amorphous InGaZnO4 (cooled at 270 K/ps), In atom (bonded to 5 O; 2.70 Å from the defect) at interstitial H (charge +1; as a hydroxyl; nearest metals Zn at 2.6 Å, Ga at 2.7 Å, In at 2.7 Å, Zn at 2.7 Å and Zn at 2.8 Å) by HSE06 on r2SCAN geometries (remark: such values missed their lab check, which had only other elements; a learned potential made the glass) → ¹¹⁵In quadrupolar coupling constant C_Q -340 MHz